{"compound": "PdNiAg2", "space_group": "Pmmm", "system": "+0.8% biaxial strain in the (010) plane", "method": "DFT-r2SCAN", "remark": "doubtful", "density of states within about 0.2 eV of the Fermi level [states/eV per atom]": 0.692, "spin polarisation near the Fermi level [%]": -56.59}